Computed values

When F₄Fr₅H (space group I4/m, #87) is calculated with r²SCAN+rVV10, the electric field gradient Vzz at H is 0.013 ×10²¹ V/m², the hydrogen electric field gradient (EFG) asymmetry parameter is 0.00, the abs(CQ) for H is 0.0009 MHz, the highest zero-field quadrupole resonance frequency of the H nuclei is 0.0007 MHz, the electric field gradient Vzz at F is -0.181 ×10²¹ V/m² and the fluorine electric field gradient (EFG) asymmetry parameter is 0.07.
We ran r²SCAN+rVV10 on sodium indium aluminum chloride (NaIn₂AlCl₆) (space group P3̄m1, #164) and found that its energy separation ΔE to the next valence band is 0.00 eV.
When CaOSb₂Ti₂ (space group P4/mmm, #123) is calculated with r²SCAN, the electric field gradient Vzz at O is -1.06 ×10²¹ V/m², the oxygen electric field gradient (EFG) asymmetry parameter is 0.10, the abs(CQ) for O is 0.654 MHz and the highest zero-field quadrupole resonance frequency of the O nuclei is 0.196 MHz.
We ran r²SCAN+rVV10 on Br₄EuGe (space group C2, #5) and found that its in-plane me* is 0.54 m0, its density-of-states mass of conduction electrons is 0.88 m0, its effective density of states for electrons at T = 300 K is 2.1e+19 cm⁻³, its energy of the next same-spin conduction band above the lowest conduction band is 0.64 eV, its spin splitting between the conduction band edges is 0.01 eV and its hole effective mass is 24 m0.
When the Y-Fe-Al compound YFe₂Al (space group Pmma, #51) is calculated with r²SCAN, the electric field gradient Vzz at Y is 3.46 ×10²¹ V/m², the yttrium electric field gradient (EFG) asymmetry parameter is 0.78, the electric field gradient Vzz at Al is 1.38 ×10²¹ V/m², the aluminum electric field gradient (EFG) asymmetry parameter is 0.10, the abs(CQ) for Al is 4.89 MHz and the highest zero-field quadrupole resonance frequency of the Al nuclei is 1.47 MHz.
We ran r²SCAN on ScCo2As2 (space group P4/nmm) and found that its magnetisation μ0M is 0.11 T and its P(EF) is -10 %.
We ran r²SCAN on zirconium iridium silicide (ZrIr₂Si₂) (space group I4/mmm, #139) and found that its ΔHf is -1.00 eV/atom.
When La2Pd3PtSn2 (space group P3m1) is calculated with r²SCAN, the ΔHf is -0.92 eV/atom.
When Ca3Mn2AmO8 (space group P4mm) is calculated with r²SCAN+U, the Am atomic magnetic moment μ(Am) is 5.30 μ_B.
When terbium neptunium nitride (Tb₂NpN₄) (space group Pbam, #55) is calculated with r²SCAN shifted to the HSE06 gap (remark: 4f levels left out), the calculated offset of the absorption onset above the band gap is 0.69 eV, the threshold energy for direct absorption of 10 per micrometer is 3.53 eV, the direct contribution to the absorption coefficient at 589 nm is 0.00 per μm and the photovoltaic efficiency limit of a 0.5 μm film from direct optical transitions is 5.4 %.
When the Hf-Rh-Ir compound Hf₆RhIr₅ (space group C2/m, #12) is calculated with r²SCAN, the intraband plasma frequency is 3.39 eV, the RMS Fermi velocity is 4.85 ×10⁵ m/s, the product of resistivity and mean free path is 22.1 ×10⁻¹⁶ Ω m², the lowest free-carrier plasma energy is 2.33 eV, the largest intraband plasma frequency is 4.00 eV and the product of resistivity and electron mean free path along the most favourable axis is 15.4 ×10⁻¹⁶ Ω m².
When the Ca-Hf-Ir compound CaHf₄Ir₅ (space group P4/mmm, #123) is calculated with r²SCAN, the volume per atom is 18.1 Å³/atom.
We ran r²SCAN+U on Zn2MnWO6 (space group R3) and found that its volume per atom is 11.1 Å³/atom.
When the Mg-In-Bi compound Mg₂InBi (space group P4/mmm, #123) is calculated with r²SCAN+rVV10, the unscreened intraband plasma energy is 7.66 eV, the minimum Drude plasma frequency over polarization directions is 7.41 eV, the lowest plasmon excitation energy is 12.01 eV, the plasmonic FOM (−Re ε/Im ε) at 633 nm is 0.50, the absorptance averaged over the solar spectrum in the opaque limit is 23 % and the luminous transmittance T_lum for a 10 nm thin film is 21 %.
We ran r²SCAN on the Sc-Pd-Ga-Sn compound Sc₂Pd₄GaSn (space group R3̄m, #166) and found that its N(EF) is 0.46 per eV per atom.
When MoPd3Cu2 (space group P4/mmm) is calculated with r²SCAN, the shear elastic modulus is 76.2 GPa, the Young's modulus E is 202 GPa, the Poisson's ratio (μ) is 0.33, the density ρ is 10.9 g/cm³, the bulk modulus under hydrostatic loading is 195 GPa and the elastic anisotropy (universal index) is 1.1.